Calculated properties

A neutral N vacancy in zinc blende yttrium nitride (32-atom supercell) was studied in rSCAN, where its net spin moment of the cell equals 1 μB and its largest spin moment on one atom equals 0.067 μB.

F substituting for O (site 2 of 4) in BaSrTi2O6 (Pmm2) (16.7% F) was studied in DFT-PBE (remark: doubtful: the moment doesn't fit the electron count, so bands are partly filled on this k-mesh), where its net spin moment of the cell equals 0.516 μB and its largest spin moment on one atom equals 0.297 μB.

A neutral S vacancy (next to 3 Cr and 1 Cu) in CuAlCr4S8 (F-43m, cubic) (28-atom supercell) was studied in DFT-PBE (remark: doubtful: the moment doesn't fit the electron count, so bands are partly filled on this k-mesh), where its net spin moment of the cell equals 25.25 μB and its largest spin moment on one atom equals 3.015 μB.

Within DFT (LDA), N substituting for O (site 2 of 2) in ScGa2AlO6 (R3) (16.7% N) is found to have a net spin moment of the cell of 1 μB and a largest spin moment on one atom of 0.700 μB.

Within DFT (LDA), N substituting for O (6-fold site) in Na3BiO4 (Cmmm) (under -0.8% of biaxial strain in the (001) plane (on the ordered crystal's own axes), 25% N) is found to have a net spin moment of the cell of 1 μB and a largest spin moment on one atom of 0.622 μB.

Within DFT-PBE, a neutral N vacancy (site 6 of 16) in Si9Ge3N16 (P1, triclinic) (28-atom supercell) (remark: doubtful) is found to have a net spin moment of the cell of 0.500 μB and a largest spin moment on one atom of 0.082 μB.

S substituting for N (next to 3 Si) in Sn3Si3N8 (P-6) (1 in 16) was studied in mBJ (remark: doubtful), where its net spin moment of the cell equals 0.193 μB and its largest spin moment on one atom equals 0.011 μB.

A substitutional La impurity at the Ba site in Ba2H3NO6 (P-62m, hexagonal) (1/4 substitution) was studied in MS2, where its net spin moment of the cell equals 1 μB and its largest spin moment on one atom equals 0.267 μB.

A substitutional Fe impurity at the Ga site (site 6 of 8) in Ga4Se3S (P3m1, trigonal) (1/24 substitution) was studied in PBE+D3(BJ), where its net spin moment of the cell equals 3 μB and its largest spin moment on one atom equals 2.670 μB.

A substitutional Cd impurity at the Au site in gold(I) bromide (P42/ncm, tetragonal) (1/16 substitution) was studied in PBE+D3(BJ) (remark: doubtful), where its net spin moment of the cell equals 0.991 μB.

Within DFT-PBEsol, a substitutional C impurity at the N site (site 4 of 4) in InGa3N4 (Pc, monoclinic) (12.5% C doping) (remark: doubtful) is found to have a net spin moment of the cell of 0.436 μB and a largest spin moment on one atom of 0.124 μB.

A substitutional Pb impurity at the In site (next to 1 In and 3 Te) in In2TeSe (P63mc, hexagonal) (1/16 substitution) was studied in rev-vdW-DF2 (remark: doubtful: the moment doesn't fit the electron count, so bands are partly filled on this k-mesh), where its net spin moment of the cell equals 0.556 μB and its largest spin moment on one atom equals 0.086 μB.